Computed values

Q: What does optB88-vdW//r2SCAN+rVV10 give for the reaction O-H* + Mo(MeCp)(CO)2(NO) → O-Mo(CO)2(NO)* + MeCpH (Mo(MeCp)(CO)2(NO) = dicarbonyl(methylcyclopentadienyl)(nitrosyl)molybdenum) at a full inhibitor layer of bis(dimethylamino)dimethylsilane (bound by SiMe2(NMe2)2 + H* → SiC4H12N* + C2H7N; 2.1 per nm²), less one molecule per cell, on amorphous SiO₂ surface with an OH density of 4.1 nm⁻² (1.45 nm² periodic slab model) (remark: not checked against measurements; a higher saddle may lie on the way; an unconfirmed saddle; one patch of a glass that a learned potential made; the reference layer relaxed to a lower form; the slab has a lower form)?
A: The transition-state energy (relative to the separated reactants) is 0.72 eV, the activation barrier (from the adsorbed state) is 1.74 eV and the shift of the transition-state energy by the inhibitor (inhibited less uninhibited surface, each at its best site) is 0.30 eV.

Task: estimate the r2SCAN+rVV10 result for the reaction MoCl5 → MoCl4* + Cl* at a full inhibitor layer of butylphosphonic acid (bound by BuPO3H2 → PC4H10O3* + ½ H2; 4.8 per nm²), less one molecule per cell, on clean Pt(111) surface (1.67 nm² periodic slab model) (remark: not checked against measurements; the reference layer relaxed to a lower form).
Answer: transition-state energy (relative to the separated reactants) -1.42 eV, activation barrier (from the adsorbed state) 0.63 eV, shift of the transition-state energy by the inhibitor (inhibited less uninhibited surface, each at its best site) 1.68 eV and reaction energy (from the separated reactants to the adsorbed products) -2.26 eV

Q: What does HSE06-D3(BJ)//r2SCAN+rVV10 give for the reaction [C3H7O]* + Hf(NMe2)4 → NMe2* + [C3H7O]Hf(NMe2)3 (Hf(NMe2)4 = tetrakis(dimethylamido)hafnium) at a full inhibitor layer of isopropanol (bound by iPrOH + OH* → C3H7O* + H2O; 5.0 per nm²) on amorphous HfO₂ surface with an OH density of 6.7 nm⁻² (1.19 nm² periodic slab model) (remark: not checked against measurements; from a constrained structure, not a true saddle; one patch of a glass that a learned potential made; the top may be a constrained point on the way into the layer)?
A: The transition-state energy (relative to the separated reactants) is 1.94 eV.

Task: estimate the rev-vdW-DF2//r2SCAN+rVV10 result for the reaction Ru(PhEt)(Et-chd) → Ru(PhEt)* + Et-chd (Ru(PhEt)(Et-chd) = (1-ethyl-1,4-cyclohexadiene)(ethylbenzene)ruthenium) on wurtzite-type CoO(0001) surface with a bridging OH coverage of 5.7 nm⁻² (model of the native oxide of Co) (1.40 nm² periodic slab model) (remark: r2SCAN+rVV10 missed its lab check on barriers; a lower path may exist; this method nearly closes the oxide's gap).
Answer: transition-state energy (relative to the separated reactants) 0.32 eV

Q: What does rev-vdW-DF2//r2SCAN+rVV10 give for the reaction MoO2Cl2 → MoO2Cl* + Cl* at a full inhibitor layer of 1,3-diisopropylimidazol-2-ylidene (bound by IiPr → C9H15N2* + ½ H2; 1.7 per nm²), less one molecule per cell, on clean TiN(100) surface (1.78 nm² periodic slab model) (remark: not checked against measurements; its electronic state is in doubt)?
A: The transition-state energy (relative to the separated reactants) is -3.52 eV, the activation barrier (from the adsorbed state) is 0.87 eV, the shift of the transition-state energy by the inhibitor (inhibited less uninhibited surface, each at its best site) is -0.27 eV and the reaction energy (from the separated reactants to the adsorbed products) is -3.79 eV.

Task: estimate the r2SCAN+rVV10 result for the reaction O-H* + HfCl4 → O-HfCl3* + HCl at a full inhibitor layer of (dimethylamino)trimethylsilane (bound by SiMe3(NMe2) + H* → SiC3H9* + C2H7N; 3.3 per nm²), less one molecule per cell, on Si0.5Ge0.5(100), with OH on each dimer's Si and H on its Ge, on alternate sides of the row (1.22 nm² cell) (remark: not checked against measurements; one random arrangement of the alloy).
Answer: transition-state energy (relative to the separated reactants) -0.28 eV, activation barrier (from the adsorbed state) 0.83 eV, shift of the transition-state energy by the inhibitor (inhibited less uninhibited surface, each at its best site) 0.20 eV, reaction energy (from the separated reactants to the adsorbed products) -0.41 eV and reaction energy (from the separated reactants to the separated products) -0.16 eV

Task: estimate the r2SCAN+rVV10 result for the reaction Hf(MeCp)2Me(OMe) → C14H19HfO* + H* (by C-H scission; Hf(MeCp)2Me(OMe) = methoxo(methyl)bis(methylcyclopentadienyl)hafnium) at a full inhibitor layer of aniline (bound by aniline → C6H6N* + ½ H2; 2.7 per nm²) on clean W(110) surface (1.48 nm² periodic slab model) (remark: not checked against measurements).
Answer: transition-state energy (relative to the separated reactants) -0.09 eV, activation barrier (from the adsorbed state) 0.91 eV, shift of the transition-state energy by the inhibitor (inhibited less uninhibited surface, each at its best site) 2.85 eV and reaction energy (from the separated reactants to the adsorbed products) -1.07 eV

Q: What does optB88-vdW//r2SCAN+rVV10 give for the reaction Ru(EtCp)* + H2 → RuH* + EtCpH on a-Ta₂O₅ at 4.7 OH nm⁻² with surface-bound O-Ru(EtCp)* from the Ru(EtCp)(dmpd) + O-H* ligand-exchange step with Hdmpd elimination (1.27 nm² periodic slab model) (remark: not checked against measurements; from a constrained structure, not a true saddle; one patch of a glass that a learned potential made; the precursor's own reaction is doubtful; the slab has a lower form)?
A: The transition-state energy (relative to the separated reactants) is 0.42 eV.